Calculated properties

* MnFe3PdNi3 (P4mm, tetragonal), -0.5% [110] uniaxial strain: DFT-PBE average strain perpendicular to the loading direction 0.185 %
* Co2RhNiP2 (P-62m), +1% uniaxial strain along [0001]: DFT-PBE average strain perpendicular to the loading direction -0.354 %